Computed values

According to rVV10, a sheet of Pt2SSe2Te [P21] (4 layers) has a theoretical minimum direct band gap of 0.380 eV.
At the PBEsol level, In_Sn in Br4 Na2 Sn1 [Cmmm] (1 in 4) shows a theoretical width of the largest electronic gap close to E_F of 1.167 eV and a theoretical gap between the highest occupied and lowest unoccupied levels of 0.035 eV.
At the PBEsol level, Sr_Na in cubic NaO3Cl (1 in 8) shows a net spin magnetic moment per cell of 1 μ_B and a maximum site-projected spin moment of 0.071 μ_B.
At the HSE06 level, Ge_Al in A15 V3Al (12.5% Ge) shows a density of states within about 0.4 eV of the Fermi energy of 1.035 states/eV per atom.
According to PBEsol, La2Ta4Si3GeC2 [I4mm] has a theoretical band gap E_g of 0.00 eV.
At the HSE06 level, Pt_Ni in Ni3 Se4 V1 [P-43m] (1 in 12) (remark: doubtful: the cells may differ in a second way, such as a distortion that only some of them made, so their differences needn't come from the stated change) shows a ΔE_sub of -0.37 eV.
At the r2SCAN level, a (11-20) film of YbHg2 (about 10 Å thick, with Au for the outermost Hg) shows a work function φ of 3.72 eV.
According to PET-OMAD-S (machine-learned potential), Hg_Al (site 1 of 3) in Al4 Au3 Sn1 Y2 [C222] (1 in 12) has a ΔE_sub of 1.07 eV.
At the AM05 level, Co1 Pd3 Si4 Zr2 [C222] shows a density of states within about 0.4 eV of the Fermi energy of 0.550 states/eV per atom, a spin polarization near E_F of -0.13 % and a maximum site-projected spin moment of 0.702 μ_B.
According to r2SCAN, the (110) facet of Ga1 Ni1 Pt1 Rh1 [F-43m] (4.2 Å film) has a density of states within about 0.2 eV of the Fermi energy of 0.925 states/eV per atom, a spin polarization near E_F of -64.95 % and a maximum site-projected spin moment of 1.104 μ_B.
At the r2SCAN level, a neutral Cu interstitial in Sc3Cu [Immm] (36-atom cell) shows a largest host-atom relaxation distance of 0.682 Å.
According to SevenNet-l3i5 (machine-learned potential), Mo_Ti in Al2 Nb2 Ti1 [P4/mbm] (1 in 6) has a ΔE_sub of 0.27 eV.